DFT results

Formula & Symmetry & Case & Functional & Result \\
\hline
orthorhombic zinc germanium nitride & No. 33 & interstitial Na (Na_i) & the study of a defect (r²SCAN, against HSE06's band edges) & E_f(defect) at EF = (EV + EC)/2 for the most favorable chemical potentials 3.58 eV; energy to form the interstitial from its elemental reservoir at a mid-gap Fermi level 2.30 eV \\
MgCd2Te3 & Cc & interstitial Co & the study of a defect (r²SCAN+rVV10, against HSE06's band edges) & E_f(defect) at EF = (EV + EC)/2 for the most favorable chemical potentials 1.92 eV; energy to form the interstitial from its elemental reservoir at a mid-gap Fermi level 1.92 eV \\
ordered Ge0.125Si0.875O2 & No. 152 & interstitial Al (Al_i) & the study of a defect (r²SCAN, against HSE06's band edges) & E_f(defect) at EF = (EV + EC)/2 for the most favorable chemical potentials 2.44 eV; energy to form the interstitial from its elemental reservoir at a mid-gap Fermi level -1.79 eV \\
YBiO3 & No. 161 & interstitial Li (Li_i) & the study of a defect (r²SCAN, against HSE06's band edges) & E_f(defect) at EF = (EV + EC)/2 for the most favorable chemical potentials 1.10 eV; energy to form the interstitial from its elemental reservoir at a mid-gap Fermi level -0.86 eV \\
MgBeTe2 & No. 122 & interstitial Zn (Zn_i) & the study of a defect (r²SCAN+rVV10, against HSE06's band edges) & E_f(defect) at EF = (EV + EC)/2 for the most favorable chemical potentials 2.45 eV; energy to form the interstitial from its elemental reservoir at a mid-gap Fermi level 2.31 eV \\
Ba2Y2O5 & C2/m & interstitial F & the study of a defect (r²SCAN, against HSE06's band edges) & E_f(defect) at EF = (EV + EC)/2 for the most favorable chemical potentials 0.44 eV; F_i formation energy (EF at midgap, elemental F reference) -3.63 eV \\
Be2Si2AsP3 & C2 & interstitial Ni & the study of a defect (r²SCAN, against HSE06's band edges) & E_f(defect) at EF = (EV + EC)/2 for the most favorable chemical potentials 1.70 eV; energy to form the interstitial from its elemental reservoir at a mid-gap Fermi level 1.12 eV \\
Be2Sn2AsP3 & C2 & Li on Be's site & the study of a defect (r²SCAN, against HSE06's band edges) & E_f(defect) at EF = (EV + EC)/2 for the most favorable chemical potentials 0.95 eV \\
MgZn2S3 & No. 36 & interstitial Al (Al_i) & the study of a defect (r²SCAN, against HSE06's band edges) & E_f(defect) at EF = (EV + EC)/2 for the most favorable chemical potentials 3.16 eV; energy to form the interstitial from its elemental reservoir at a mid-gap Fermi level 2.87 eV \\
ordered Mg0.75Zn0.25Te & No. 215 & substitutional Ge on the Te site (Ge_Te) & the study of a defect (r²SCAN+rVV10, against HSE06's band edges) & E_f(defect) at EF = (EV + EC)/2 for the most favorable chemical potentials 2.54 eV \\
BiTaO4 & Pnna & Zn on Bi's site & the study of a defect (r²SCAN, against HSE06's band edges) & E_f(defect) at EF = (EV + EC)/2 for the most favorable chemical potentials 1.05 eV \\
Cd2SnSiAs4 & I-4 & Ag on Cd's site & the study of a defect (r²SCAN+rVV10, against HSE06's band edges) & E_f(defect) at EF = (EV + EC)/2 for the most favorable chemical potentials 0.61 eV \\
ordered Hf0.75Zr0.25O2 & No. 2 & interstitial S (S_i) & the study of a defect (r²SCAN, against HSE06's band edges) & E_f(defect) at EF = (EV + EC)/2 for the most favorable chemical potentials 4.67 eV; energy to form the interstitial from its elemental reservoir at a mid-gap Fermi level 4.67 eV \\
Ca6Ge2O & P21/c & interstitial H & the study of a defect (r²SCAN, against HSE06's band edges) & E_f(defect) at EF = (EV + EC)/2 for the most favorable chemical potentials 0.03 eV \\
scandium sesquisulfide (Sc2S3) & No. 70 & substitutional Co on the Sc site (Co_Sc) & the study of a defect (r²SCAN, against HSE06's band edges, with one trapped carrier's self-interaction removed) & E_f(defect) at EF = (EV + EC)/2 for the most favorable chemical potentials 1.13 eV; defect formation energy at mid-gap on the lowest-energy site under the most favorable growth conditions 1.13 eV \\
gallium niobate (GaNbO4) & No. 12 & substitutional Fe on the Ga site (Fe_Ga) & the study of a defect (r²SCAN, against HSE06's band edges) & E_f(defect) at EF = (EV + EC)/2 for the most favorable chemical potentials 0.20 eV \\
CdZnS2 & P-4m2 & As on S's site & the study of a defect (r²SCAN, against HSE06's band edges, with one trapped carrier's self-interaction removed) & E_f(defect) at EF = (EV + EC)/2 for the most favorable chemical potentials 1.18 eV \\
2H-SiC & P63mc & V on Si's site & the study of a defect (r²SCAN, against HSE06's band edges) & E_f(defect) at EF = (EV + EC)/2 for the most favorable chemical potentials 2.72 eV \\
Bi3O2S3 & No. 139 & interstitial C (C_i) & the study of a defect (r²SCAN+rVV10, against HSE06's band edges) & E_f(defect) at EF = (EV + EC)/2 for the most favorable chemical potentials 2.36 eV; energy to form the interstitial from its elemental reservoir at a mid-gap Fermi level 1.77 eV \\
chalcopyrite magnesium germanium arsenide & - & substitutional Ga on the Ge site (Ga_Ge) & the study of a defect (r²SCAN, against HSE06's band edges) & E_f(defect) at EF = (EV + EC)/2 for the most favorable chemical potentials 0.34 eV \\
beta-silicon triboride & - & substitutional Al on the Si site (Al_Si) & the study of a defect (r²SCAN, against HSE06's band edges) & E_f(defect) at EF = (EV + EC)/2 for the most favorable chemical potentials 1.28 eV \\
Sm2MgPdO6 & P21/c & Co on Pd's site & the study of a defect (r²SCAN, against HSE06's band edges) & E_f(defect) at EF = (EV + EC)/2 for the most favorable chemical potentials 0.28 eV \\
Sc2GeO5 & No. 15 & substitutional Sr on the Sc site (Sr_Sc) & the study of a defect (r²SCAN, against HSE06's band edges, with one trapped carrier's self-interaction removed) & E_f(defect) at EF = (EV + EC)/2 for the most favorable chemical potentials 1.59 eV \\
Bi12SnO20 & No. 197 & interstitial Ni (Ni_i) & the study of a defect (r²SCAN, against HSE06's band edges) & E_f(defect) at EF = (EV + EC)/2 for the most favorable chemical potentials 1.14 eV; energy to form the interstitial from its elemental reservoir at a mid-gap Fermi level 0.95 eV \\